Computed values

layered hexagonal (held flat) GaN with Zn on 16.7% of the cation sites and Zr on 16.7% of the cation sites (clamped to the wurtzite phase's (0001) plane at +2% biaxial strain, one quasi-random Ga32Zn8Zr8N48 cell) was studied in DFT-PBEsol (remark: not checked against measurements), where its lattice constant a equals 3.333 Å and its lattice constant c equals 4.841 Å. polar o-HfO2 co-doped on the cation sublattice with Sr (3.12%) and W (3.12%) (stress-free, Hf30SrWO64 SQS supercell, one configuration) was studied in DFT (LDA) (remark: not checked against measurements), where its lattice constant a equals 5.193 Å, its lattice constant b equals 4.992 Å and its lattice constant c equals 5.014 Å.